Within LAK ΔSCF on r2SCAN geometries, an O atom (of a hydroxyl; neighbours Ga at 1.88 Å (which has 4 O), In at 2.17 Å (5 O); H at 0.977 Å; 0.98 Å from the defect) at interstitial H (charge +1; as a hydroxyl; nearest metals Ga at 2.3 Å, Zn at 2.5 Å, In at 2.6 Å, Ga at 2.8 Å and Zn at 3.4 Å) in low-density amorphous InGaZnO4 (5.24 g/cm³) (remark: a learned potential made the glass; includes a lasting rearrangement of the glass; without the cell's charged background, about 0.2 eV higher per unit of positive charge) is found to have an O 1s core-level shift (CLS) from the mean O binding energy in the pristine film of 2.09 eV.